We ran HSE06 on r²SCAN geometries on interstitial Ca at the perfect 60° dislocation in Si (Fd-3m) (Burgers vector 1/2⟨110⟩, line along ⟨110⟩, glide plane (111), core structure: glide set, with a 5/7 ring and its core atoms paired along the line, one defect per 15.4 Å of line) (remark: the same calculation in r2SCAN missed its lab check) and found that its defect–dislocation interaction energy, attraction counted as positive, Fermi energy 0.23 eV above the valence band edge is 2.83 eV and its defect–dislocation interaction energy, attraction counted as positive, Fermi energy 0.73 eV above the valence band edge is 2.83 eV.
We ran dielectric-dependent r²SCAN hybrid on r²SCAN geometries on Ga-site Si at a perfect 60° dislocation with Ga core in gallium(III) phosphide (GaP) (F-43m) (Burgers vector 1/2⟨110⟩, line along ⟨110⟩, glide plane (111), core structure: glide set, with a 5/7 ring and a single period, one defect per 15.4 Å of line) (remark: the same calculation in r2SCAN missed its lab check in Si; includes the potential of a charged line, which depends on the cell) and found that its E_b to the dislocation (E_b > 0 attractive), E_F at midgap, q_core = -1, q_bulk = +1 is 0.80 eV.